{"formula": "BaHfSe3", "sg": "P63/mmc", "case": "(10-11) surface", "xc": "r2SCAN+U", "remark": "perhaps lowered by a distortion", "surface energy [J/m²]": 0.46}
{"formula": "RhGa6", "sg": "Ccce", "case": "(1 0 0) surface", "xc": "r2SCAN", "surface energy [J/m²]": 0.65}
{"formula": "K4ZnOS2", "sg": "P21/c", "case": "(1 1 -1) surface", "xc": "r2SCAN", "surface energy [J/m²]": 0.26}
{"formula": "Ba4ScO4", "sg": "I4/m", "case": "(1 1 2) surface", "xc": "PBEsol", "remark": "perhaps lowered by a distortion", "surface energy [J/m²]": 0.36}
{"formula": "GaSnSbO6", "sg": "P42nm", "case": "(110) surface", "xc": "r2SCAN", "surface energy [J/m²]": 1.29}
{"formula": "La3Th4N7", "sg": "R3", "case": "(12-32) surface", "xc": "r2SCAN", "surface energy [J/m²]": 1.06}
{"formula": "Hf4AsN4Cl2", "sg": "R-3m", "case": "(0001) surface", "xc": "r2SCAN+rVV10", "surface energy [J/m²]": 0.14}
{"formula": "LiInSn2", "sg": "P4/mmm", "case": "(3 1 1) surface", "xc": "r2SCAN", "remark": "perhaps lowered by a distortion", "surface energy [J/m²]": 0.34}